Rh (001) in contact with bixbyite-type Sc₂O₃ (110) / r2SCAN+rVV10 with HSE06 band edges / Schottky barrier height for electrons 2.84 eV
GaN (0001) contacted by Re₃B / r2SCAN with HSE06 band edges (remark: this method failed its lab check) / Schottky barrier height for electrons 0.96 eV / Schottky barrier height for holes 2.19 eV
6H-SiC (000-1) contacted by Gd / r2SCAN with HSE06 band edges (remark: this method failed its lab check; 4f levels left out) / Schottky barrier height for electrons 1.99 eV / Schottky barrier height for holes 0.92 eV
GaAs (001) contacted by TaAl₃ / r2SCAN with HSE06 band edges (remark: this method failed its lab check) / Schottky barrier height for electrons 0.30 eV / Schottky barrier height for holes 0.92 eV
film of NbAu₂ (10-10) (P6/mmm) on LaOS (110) (Cmce) / r2SCAN+rVV10 with HSE06 band edges (remark: this method failed a lab check: a barrier's change between two metals on one substrate) / Schottky barrier height for electrons 1.03 eV / Schottky barrier height for holes 1.48 eV
HfN on GaAs(110) / r2SCAN with HSE06 band edges (remark: this method failed a lab check: a barrier's change between two contacts on one III–V crystal; this method failed a lab check: a barrier's change between two nitrides or other such compounds on Si or Ge) / Schottky barrier height for electrons 0.77 eV / Schottky barrier height for holes 0.45 eV
β-Ga₂O₃ (010) contacted by VIr / r2SCAN with HSE06 band edges (remark: this method failed its lab check) / Schottky barrier height for electrons 0.31 eV / Schottky barrier height for holes 3.88 eV
AlP (110) contacted by Au / r2SCAN with HSE06 band edges (remark: this method failed a lab check: a barrier's change between two contacts on one III–V crystal; this method failed a lab check: a barrier's change between two nitrides or other such compounds on Si or Ge) / Schottky barrier height for electrons 1.00 eV / Schottky barrier height for holes 1.26 eV